orthorhombic Be2 Mg2 O5 Zn1 (Imm2); PBE+U (remark: doubtful: it includes the strain energy of another functional's geometry); energy relative to the composition-weighted average of Be2Zn3O5 and Be2Mg3O5 in their Imm2 forms: -5.384 meV atom⁻¹
monoclinic Mo3 S4 Se1 Te1 (Cm), 2D slab, 2 layers; PET-OMat-S+D3(BJ) (machine-learned potential); cleaving energy: 0.54 J m-2
orthorhombic Al2 Ga1 N3(010) slab (Imm2), 18.7 Å film; PBEsol; avg. NN distance rNN: 1.880 Å; slab thickness d between the centres of the outermost atoms: 17.27 Å; shortest interatomic contact: 1.791 Å
orthorhombic Hf1 O8 Ti2 W1 (Pmm2), vanadium substitutional on Ti (site 1 of 2), 1 in 4; HSE06; net spin magnetic moment per cell: 5 μB; largest atomic spin magnetic moment: 1.333 μB
rhombohedral Cs1 Ge2 I6 K1 (R3m); r2SCAN; hole effective mass mh* harmonically averaged over directions: 0.192 m0
trigonal C4 Mo1 Si3 (P3m1), neutral Si vacancy (site 1 of 3), 32-atom cell, from the pure elements; MACE-MPA-0 (machine-learned potential); ΔEf: 5.33 eV
trigonal Mg1 S1 Se1 Zn1(11-20) slab (P3m1), 10.1 Å film; PBEsol+D3(BJ) (remark: doubtful: it includes the strain energy of another functional's geometry); surface energy γ: 0.75 J m-2
MgIn2 (C2/m), (010) surface, 8.7 Å film; PBEsol; computed energy gap: 0.00 eV
Al1 Co1, (110) slab, about 10 Å thick; PBE; work function: 4.95 eV
rhombohedral Cd1 Hg1 S1 Te1(11-20) slab (R3m), 4.4 Å film; PBEsol; CBM depth below vacuum: 3.89 eV
alpha-LiGaO2 (R-3m), (11-20) surface, 8.7 Å film; HSE06@PBE; ionization energy: 7.21 eV
monoclinic Al1 Ga1 P1 Sb1 (Cm); r2SCAN (remark: doubtful: it includes the strain energy of another functional's geometry); formation energy from the elements: -0.37 eV/atom
Hf3Ti3C2N4 (Cm), Pb substituting for Ti (next to 1 C and 5 N), 1 in 9; r2SCAN; substitution energy E_sub: 7.64 eV
PbSi5 (P3m1), Sb substituting for Pb, 1 in 4; PBEsol; unit cell dimension a: 3.987 Å; length of lattice vector c: 9.809 Å; mean dopant–neighbour distance over the 4 closest atoms: 2.567 Å; relative change in volume per atom: -0.890 %
ZnCdGeSiO6 (Pc); r2SCAN; mean atomic volume: 9.3 A^3/atom
cubic ordered Al0.25In0.75Sb (Pm-3m); RPBE (remark: doubtful: it includes the strain energy of another functional's geometry); formation energy from the elements: 0.10 eV/atom
cubic Co3 Ni1 Si8 (Pm-3m), neutral Co vacancy, 24-atom cell, from the pure elements; WC (remark: doubtful: it includes the strain energy of another functional's geometry); ΔEf: 2.85 eV
Sb4SeTe5 (C2/m), Zn substituting for Sb (next to 3 Se and 3 Te), 1 in 12; MACE-MPA-0+D3(BJ) (machine-learned potential); substitution energy E_sub: 0.05 eV
tetragonal Pb2 Rh1(101) slab (I4/mcm), 4.4 Å film; optB88-vdW (remark: doubtful: it includes the strain energy of another functional's geometry); surface energy γ: 0.61 J m-2
trigonal I4 Mg1 Pb1 (P-3m1), neutral Pb vacancy, 24-atom cell; PBE+D3(BJ); mean radial shift ⟨Δr⟩ of the defect's first neighbours (negative if inward): -0.201 Å; greatest distance moved by any host atom: 0.210 Å
Li2TaNbO6 (R3); LDA (remark: doubtful); electron band mass: 1.23 m0
monoclinic Lu1 O6 Y3 (Cm); MACE-MPA-0 (machine-learned potential); arithmetic mean of the Voigt and Reuss shear moduli: 42.51 GPa; polycrystalline Young's modulus (Hill): 116.4 GPa; highest phonon frequency at q = 0 for the cell used in the calculation: 575.9 cm-1; energy relative to the composition-weighted average of Y2O3 and Lu2O3 in their P-3m1 forms: 4.811 meV atom⁻¹; Poisson's ratio from the Hill-averaged bulk and shear moduli: 0.369; longitudinal sound speed in the polycrystalline material: 5.582 km/s
hexagonal La2O3 (P-3m1), (0001) surface, 18.1 Å film; HSE06@PBE; ionization energy: 6.58 eV
B2 LuAu(110) slab (Pm-3m), 10.0 Å film; WC (remark: doubtful: it includes the strain energy of another functional's geometry); surface energy γ: 1.21 J m-2
C2GeSi5 (Cm), (010) surface, 3.5 Å film; PBE; work function: 4.77 eV
monoclinic Ge1 N2 O1 Si1 (Cc); MACE-MPA-0+D3(BJ) (machine-learned potential); mean atomic volume: 12.9 A^3/atom
orthorhombic ordered Sn0.5Si0.5O2(110) slab (C222_1), 15.3 Å film; PBEsol; surface energy γ: 0.50 J m-2
trigonal Ge9 Si2 Sn1 (P3m1), Sb substitutional on Sn, 1 in 4; PET-OMat-S (machine-learned potential); substitution energy E_sub: 0.20 eV
monoclinic ordered Sc0.75Al0.25N(010) slab (P2_1/m), 7.7 Å film; PET-MAD-S 1.6 (machine-learned potential); surface energy γ: 3.01 J m-2
VNbO4 (F222); r2SCAN; unit cell dimension a: 5.485 Å; lattice parameter b: 5.486 Å; length of lattice vector c: 9.697 Å; ρ_calc: 4.731 g/cm^3; avg. NN distance rNN: 1.978 Å; average distance d_avg from Nb to the 6 nearest atoms: 1.983 Å
monoclinic Cd1 Cu2 Mg1 O4 (Pm); PBEsol; computed energy gap: 0.00 eV
orthorhombic Ga1 S4 V1(110) slab (Cmcm), 5.6 Å film; PBE; CBM depth below vacuum: 3.73 eV